First-principles data

DFT (r2SCAN) predicts that YAgF4 (yttrium silver fluoride) [No. 123] (lattice fixed to that of LaAgF4) has a theoretical direct band gap of 3.044 eV. DFT (r2SCAN) predicts that Al2GeSe [I-42d] (+1% biaxial strain in the (001) plane) has a theoretical direct band gap of 1.660 eV.